With LDA, we obtain for Li2AlRhO4 (P2/m, no. 10) a calculated VBM–CBM gap of 1.48 eV.

With r²SCAN, we obtain for CdHgBe2Te4 (P3m1) (remark: without LO-TO splitting) a top zone-centre optical mode of 479 1/cm.

With B3LYP, we obtain for Ga3PAs2 (Cmc21) (on the lattice of Al3PAs2) a calculated VBM–CBM gap of 2.03 eV.

With optPBE-vdW, we obtain for Ti3Mo2Cu (P4/mmm) a D(E) averaged from about 0.2 eV below to about 0.2 eV above EF of 1.147 states/eV per atom.

Calculations on In2GaAl2P5 (R3m) (at 1 GPa) with HLE17 yield a calculated VBM–CBM gap of 1.53 eV.

With r²SCAN, we obtain for Pb2GeSi7 (Imm2, no. 44) a ρ of 4.782 g/cm³, a mean NN distance of 2.443 angstrom, a length of lattice vector a of 4.034 angstrom, a lattice constant b of 4.048 angstrom, a length of lattice vector c of 29.07 angstrom and an avg. NN distance at the Pb site (4 neighbors) of 2.627 angstrom.

Calculations on Ta2CoAl3 (R-3m, no. 166) with WC yield a volume of 14.5 Å^3/atom.

With PBEsol on HSE06 bands + SOC, we obtain for Mg3ZnO4 (Pm-3m) (-4.5% uniaxial strain along [111]) a one-third of the trace of the electron mobility tensor at 300 K of 333.0 cm² V⁻¹ s⁻¹, an electron mobility along the stress direction at 300 K of 321.6 cm² V⁻¹ s⁻¹ and an average electron mobility perpendicular to the stress at 300 K of 338.6 cm² V⁻¹ s⁻¹.

With GGA-PBEsol, we obtain for B3NP2 (Imm2, no. 44) (uniaxial strain ε = -3% along [010]) an energy relative to the unstrained structure of 13.66 meV per atom and a σ (uniaxial, tension positive) of -15.57 GPa.

With GGA-PBEsol, we obtain for WRuAl2 (I4/mmm, no. 139) a compression modulus of 207 GPa.

Calculations on RhSc3S6 (R-3, no. 148) with WC yield a mh* (harmonic average over directions) of 0.375 m_0.

Calculations on In3Ga2P5 (I-4m2, no. 119) with GGA-PBEsol yield a volume of 23.2 Å^3/atom.

Calculations on Sr2PdPtSb2 (Pc, no. 7) with GGA-PBEsol yield a lowest optical phonon frequency at Γ (imaginary shown as negative) of 49.93 1/cm.

Calculations on ScZrMn4 (F-43m, no. 216) with SevenNet-l3i5 (machine-learned potential) yield a volume of 14.3 Å^3/atom.

Calculations on HfTiMnNi (P4mm, no. 99) with r2SCAN+rVV10 yield a D(E) averaged from about 0.2 eV below to about 0.2 eV above EF of 0.648 states/eV per atom and an average band velocity magnitude at EF of 3.503 10⁵ m/s.

With r²SCAN, we obtain for BaSr2ZnSi2O8 (P-3m1, no. 164) (remark: doubtful) a mh* (harmonic average over directions) of 3.528 m_0.